Simulation summary

compound; space group; method; smallest vertical gap relative to the band gap Eg, both from DD-r2SCANH [eV]
Cs₂Mo₄O₁₃; P1̄; DD-r2SCANH with spin-orbit coupling; 0.01
BCd₃O₇Sb; Pna2₁; DD-r2SCANH with spin-orbit coupling; 0.32
LiAlCl4; P21/c; DD-r2SCANH; 0.02
Cd₂OS; Pna2₁; DD-r2SCANH with spin-orbit coupling; 0.00